When antipolar orthorhombic (Pbca) ZrO2 with V on 3.12% of the cation sites and N on 1.56% of the anion sites (stress-free, one quasi-random Zr31VO63N cell) is calculated with HSE06 on r2SCAN+rVV10 geometries (remark: not checked against measurements), the highest filled level relative to the polar Pca21 phase's (aligned at the anions) is -0.07 eV and the lowest empty level relative to the polar Pca21 phase's (aligned at the anions) is 0.00 eV.
We ran HSE06 on r2SCAN+rVV10 geometries on (Zn,W)-codoped Hf0.5Zr0.5O2 in the non-polar Pbcn phase, with Zn on 6.25% and W on 6.25% of cation sites (fully relaxed Hf14Zr14Zn2W2O64 supercell, one special quasi-random structure) (remark: not checked against measurements) and found that its highest filled level relative to the polar Pca21 phase's (aligned at the anions) is -0.06 eV and its lowest empty level relative to the polar Pca21 phase's (aligned at the anions) is 0.06 eV.
We ran HSE06 on r2SCAN+rVV10 geometries on (Sr,W)-codoped HfO2 in the non-polar Pbcn phase, with Sr on 3.12% and W on 3.12% of cation sites (fully relaxed Hf30SrWO64 supercell, one special quasi-random structure) (remark: not checked against measurements) and found that its highest filled level relative to the polar Pca21 phase's (aligned at the anions) is -0.34 eV and its lowest empty level relative to the polar Pca21 phase's (aligned at the anions) is 0.33 eV.